Computed values

Mo3+-activated Cs2KInCl6 by our DFT code and PySCF (periodic CASCI) -> ²E level 1.205 eV, ⁴T2 absorption 2.621 eV, Stokes shift of ⁴T2 0.626 eV, emission energy 1.205 eV
K2SiF6:Mn⁴⁺ at 8 GPa by our DFT code and PySCF (periodic CASCI) -> ²E level 1.809 eV, Stokes shift of ⁴T2 0.402 eV, emission energy 1.809 eV
Mo³⁺ center in Cs2NaInBr6 under 3 GPa of external pressure by embedded-cluster CASCI(3,5) on r2SCAN orbitals -> ²E level 1.202 eV, ⁴T2 absorption 2.513 eV, Stokes shift of ⁴T2 0.448 eV, emission energy 1.202 eV
Cs2LiInCl6:Mo³⁺ at 3 GPa by VASP and PySCF (embedded CASSCF) -> ²E level 1.719 eV, Stokes shift of ⁴T2 0.531 eV, emission energy 1.719 eV
K2NaGaF6:Cr³⁺ at 1.1 GPa by embedded-cluster CASCI(3,5) on r2SCAN orbitals -> ²E level 1.964 eV, ⁴T2 absorption 1.829 eV, emission energy 1.506 eV
Cs2LiInF6:Cr³⁺ at 4 GPa by our DFT code and PySCF (periodic CASCI) -> ²E level 1.927 eV, Stokes shift of ⁴T2 0.522 eV, emission energy 1.360 eV
Cr³⁺ center in Rb2NaGaF6 under 4.7 GPa of external pressure by embedded-cluster CASCI(3,5) on r2SCAN orbitals -> ²E level 1.966 eV, ⁴T2 absorption 1.813 eV, emission energy 1.490 eV
Cr3+-activated Cs2NaInCl6 by our DFT code and PySCF (periodic CASCI) -> ²E level 1.686 eV, Stokes shift of ⁴T2 0.364 eV, emission energy 1.030 eV